Compound	Space group	System	Theory	Remark	Result
CaCoPdGe2	#119	(100) surface, film 8.1 angstroms in thickness	PBEsol	-	average DOS within approximately ±0.2 eV of the Fermi level 0.699 states/eV per atom; maximum atom-resolved spin moment 0.000 μ_B
In2Ga2AlAs5	#119	-	TASK	-	computed largest energy gap near the Fermi level 1.344 eV; computed energy gap between occupied and unoccupied states 1.344 eV
In3AsSSe2	#31	(100) surface, film 6.2 angstroms in thickness	r2SCAN	-	surface energy σ 0.47 J/m²
Ni2CuAl5	#160	(11-20) surface, film 5.6 angstroms in thickness	HSE03	-	electron work function 4.29 eV
Y6PtIn2	#189	lead at the indium position, site fraction 1/6	mBEEF	-	ΔE_sub -0.40 eV
Sr2LaInTe4	#10	selenium at the tellurium position (next to 2 In, 1 La and 3 Sr), site fraction 1/16	r2SCAN+D3(BJ)	doubtful: it includes the strain energy of another functional's geometry	ΔE_sub -0.51 eV
Sc2CoAl4Ge2	I4/mmm	(100) surface, 4.0 Å film	r2SCAN	-	surface energy σ 1.55 J/m²
Ti5NbAl6	#71	(001) surface, film 5.9 angstroms in thickness	HSEsol	-	electron work function 4.20 eV